DFT results

Formula  Case  Method  Remark  ΔE of dissociation at 0 K [eV]
the gas-phase dissociation TiCl3(Me-amd)⁻ → TiCl3 + Me-amd⁻  Me-amd: N,N'-dimethylacetamidinato  ωB97M-V//ωB97X-D3(BJ)  not checked against measurements  4.02
gas-phase dissociation Ti(SiMe3)(OMe)3⁻ → Ti(SiMe3)(OMe)2⁻ + OCH3  -  ωB97M-V//ωB97X-D3(BJ)  not checked against measurements  4.31
gas-phase dissociation Ga(NMe2)⁺ → Ga + NMe2⁺ (rearranged)  -  ωB97M-V//ωB97X-D3(BJ)  not checked against measurements  1.45
gas-phase dissociation MnCp(CO)2(NH3)⁺ → MnCp(CO)(NH3)⁺ + CO  -  ωB97M-V//ωB97X-D3(BJ)  not checked against measurements; the double hybrid and the other functionals disagree; a ground state's spin is unsure  0.59
gas-phase dissociation P(NMe2)3⁺ → P(NMe2)2 + NMe2⁺ (rearranged)  -  ωB97M-V//ωB97X-D3(BJ)  not checked against measurements  1.93
gas-phase dissociation ZrCl3(dmae)⁻ → ZrCl2(dmae)⁻ + Cl  dmae: 2-dimethylaminoethoxo  ωB97M-V//ωB97X-D3(BJ)  not checked against measurements  5.27
gas-phase dissociation MnCp(CO)2(N2)⁻ (in loosely held pieces) → Mn(CO)2(N2) + Cp⁻  -  ωB97M-V//ωB97X-D3(BJ)  not checked against measurements; the double hybrid and the other functionals disagree  2.96
gas-phase dissociation GeMe3(NiPr2)⁺ → GeMe2(NiPr2)⁺ + CH3  -  ωB97M-V//ωB97X-D3(BJ)  not checked against measurements  1.80
gas-phase dissociation AlCl2(iPr-amd)⁻ → AlCl2 + iPr-amd⁻  iPr-amd: N,N'-diisopropylacetamidinato  ωB97M-V//ωB97X-D3(BJ)  not checked against measurements; the ion is at best metastable; a dipole-bound anion wouldn't show in this basis  3.56
gas-phase dissociation Co(acac)(CO)⁻ → Co(CO)⁻ + acac  acac: acetylacetonato  ωB97M-V//ωB97X-D3(BJ)  not checked against measurements; the double hybrid and the other functionals disagree; spin-contaminated  4.48
gas-phase dissociation Si(NMe2)(OH)⁺ → Si(OH) + NMe2⁺ (rearranged)  -  ωB97M-V//ωB97X-D3(BJ)  not checked against measurements  1.49
gas-phase dissociation Si(NH2)(NMe2)3⁺ → Si(NH2)(NMe2)2 + NMe2⁺ (rearranged)  -  ωB97M-V//ωB97X-D3(BJ)  not checked against measurements  2.83
gas-phase dissociation Cr(CO)4(SMe2)⁻ → Cr(CO)3(SMe2)⁻ + CO  -  ωB97M-V//ωB97X-D3(BJ)  not checked against measurements; the double hybrid and the other functionals disagree  1.90
gas-phase dissociation Ti(CH2Ph)Cl3⁺ → TiCl3⁺ + CH2Ph  -  ωB97M-V//ωB97X-D3(BJ)  not checked against measurements  2.68
gas-phase dissociation Ti(NMe2)3(SMe)⁻ → Ti(NMe2)3⁻ + SMe  -  ωB97M-V//ωB97X-D3(BJ)  not checked against measurements; a ground state's spin is unsure  4.11
the gas-phase dissociation PdF(hfac)⁻ → Pd(hfac)⁻ + F  hfac: hexafluoroacetylacetonato  ωB97M-V//ωB97X-D3(BJ)  not checked against measurements  4.63
the gas-phase dissociation Ti(CH2Ph)Cl3⁻ → TiCl3⁻ + CH2Ph  -  ωB97M-V//ωB97X-D3(BJ)  not checked against measurements  2.13
gas-phase dissociation PCl2(hmds)⁺ → PCl(hmds)⁺ + Cl  hmds: bis(trimethylsilyl)amido  ωB97M-V//ωB97X-D3(BJ)  not checked against measurements  1.55
gas-phase dissociation MnCp(CO)2(N2)⁺ → Mn(CO)2(N2) + Cp⁺  -  ωB97M-V//ωB97X-D3(BJ)  not checked against measurements; the double hybrid and the other functionals disagree  5.67
gas-phase dissociation GaMe2(PH3)⁻ (in loosely held pieces) → GaMe(PH3) + CH3⁻  -  ωB97M-V//ωB97X-D3(BJ)  not checked against measurements  2.33
gas-phase dissociation Co(vtms)(CO)(NO)⁻ → Co(vtms)(NO)⁻ + CO  vtms: vinyltrimethylsilane  ωB97M-V//ωB97X-D3(BJ)  not checked against measurements; the double hybrid and the other functionals disagree; spin-contaminated  1.30
gas-phase dissociation CoCp(PF3)⁺ → CoCp + PF3⁺  -  ωB97M-V//ωB97X-D3(BJ)  not checked against measurements; a ground state's spin is unsure  5.86
gas-phase dissociation Hf(NMe2)⁺ → Hf + NMe2⁺ (rearranged)  -  ωB97M-V//ωB97X-D3(BJ)  not checked against measurements; an atom's spin-orbit lowering may be too small  3.73
gas-phase dissociation SeMe(NEt2)⁻ (in loosely held pieces) → Se(NEt2) + CH3⁻  -  ωB97M-V//ωB97X-D3(BJ)  not checked against measurements  2.31
the gas-phase dissociation V(tBu)Cl3⁻ (rearranged) → V(tBu)Cl2⁻ (rearranged) + Cl  -  ωB97M-V//ωB97X-D3(BJ)  not checked against measurements  4.59
gas-phase dissociation Ti(SiH3)(NMe2)3⁺ (rearranged) → Ti(NMe2)3 + SiH3⁺  -  ωB97M-V//ωB97X-D3(BJ)  not checked against measurements  4.50
gas-phase dissociation Pd(MeCp)(allyl)⁻ (rearranged) → Pd(MeCp) + allyl⁻  -  ωB97M-V//ωB97X-D3(BJ)  not checked against measurements  2.83
the gas-phase dissociation AlCl2(iPr-amd)⁺ → AlCl2 + iPr-amd⁺ (rearranged)  iPr-amd: N,N'-diisopropylacetamidinato  ωB97M-V//ωB97X-D3(BJ)  not checked against measurements  2.96
gas-phase dissociation Ni(OH)(dmap)⁻ → Ni(dmap) + OH⁻  dmap: 1-dimethylamino-2-propoxo  ωB97M-V//ωB97X-D3(BJ)  not checked against measurements  3.02
gas-phase dissociation Sc(allyl)3⁺ → Sc(allyl)2⁺ + allyl  -  ωB97M-V//ωB97X-D3(BJ)  not checked against measurements  1.09
gas-phase dissociation FeCpEt(CO)2⁻ → FeCp(CO)2 + C2H5⁻  -  ωB97M-V//ωB97X-D3(BJ)  not checked against measurements; the double hybrid and the other functionals disagree  2.17
gas-phase dissociation LaCp2Br⁺ → LaCpBr + Cp⁺  -  ωB97M-V//ωB97X-D3(BJ)  not checked against measurements  4.76